compound & space group & functional & remark & result \\
\hline
Na-doped SnSe (10^18.93 cm⁻³) grown at 345 °C with an anion share of 1 & - & r²SCAN & an upper limit & log10 of the number of compensating elementary charges per cm³ 12 \\
AcRaI5 & P2_1/m, #11 & r²SCAN+rVV10 & - & ρ 5.47 g/cm³; decomposition energy (negative if stable) 82 meV atom⁻¹; energy of cohesion 3.68 eV/atom \\